First-principles data

We ran PBEsol+D3(BJ) on Al substituting for Cu (site 1 of 5) in MgCu5S6 in Cm (10% Al) and found that its density of states within about 0.4 eV of the Fermi level is 0.682 states/eV per atom.